LDA run on Co solute at the Σ9 (114)[11̄0] STGB in fcc Rh, dopant on Rh site, 3.26 dopant atoms/nm² finished: cobalt solute magnetic moment = 1.55 μ_B